Calculated properties

R-niobia (#12), -3% uniaxial strain along [001] by r2SCAN -> lattice constant a 13.00 Å, lattice constant b 3.832 Å, lattice constant c 3.863 Å, density 4.585 g/cm³, mean distance to the nearest neighbour 1.867 Å, shortest distance from Nb to its first shell of neighbours 1.797 Å [expt.: unstrained Nb2O5 (phase not stated): density = 4.7 g/cm³]
FeNi5 (P2/m) by r2SCAN -> lattice constant a 3.501 Å, lattice constant b 3.514 Å, lattice constant c 5.513 Å, density 9.016 g/cm³, mean distance to the nearest neighbour 2.457 Å, mean distance from Fe to its 12 nearest neighbours 2.473 Å